First-principles data

2H-MoS₂, Li interstitial (Liᵢ) | HSE06 + a hydrogenic model with r2SCAN's band mass (remark: a lower state may be missing; this method missed its lab check) | E(1+/0) - E_VBM 1.36 eV | donor ionization energy (1+/0) 0.09 eV